{"compound": "molybdenum disilicide", "space_group": "I4/mmm", "system": "cleavage along a (001) plane doped with F at Si sites, C11b-type structure, F coverage 2.44 nm⁻² (1 per 4 in-plane primitive cells), neutral supercell, cut across a 1.33 Å interplanar gap, both faces Si-terminated, F on the post-cleavage relaxed surface", "method": "r2SCAN", "Bader charge on F [e]": -0.73, "minimum F-Mo distance [Å]": 2.209, "z(F) − z(topmost host atom) [Å]": 0.24}
{"compound": "CaF2", "space_group": "Fm-3m", "system": "Y on Ca's site next to a vacancy of Ca, charge -1, atom: F with 3 Ca at 2.25 Å, 2.6 Å from the defect", "method": "r2SCAN", "ground-state Bader charge of F [e]": -0.83, "Δq_Bader(F) relative to the pristine bulk [e]": 0.02}